Within r²SCAN on r²SCAN+rVV10 geometries, an N atom (in C2H6N; bonded to 2 C, and to Hf of the surface) of the adsorbed product of the step Sn(NMe2)4 → Sn(NMe2)3* + NMe2* on bare monoclinic HfO2(-111) (coverage 0.76 per nm²) (remark: the product may have lower forms) is found to have a Bader charge of N (ground state) of -1.27 e, a Bader charge of N (with the core hole, counting its charge) of -1.20 e and an adsorbate's gain of Bader electrons with the core hole (which overstates the charge transfer) of 0.28. Within r²SCAN on r²SCAN+rVV10 geometries, a surface N atom (bonded to 3 Ga, and to C of the adsorbate; level with the adsorbate-free surface's top heavy atom) beside intact adsorbed CO on pristine GaN (10-10) facet (surface coverage 1.01 nm⁻²) is found to have a Bader charge of N (ground state) of -1.52 e and a Bader charge of N (with the core hole, counting its charge) of -1.31 e.